Computed values

orthorhombic LaRh2Cu2B (Cmm2, no. 35) by r²SCAN → volume 15.0 Å³ per atom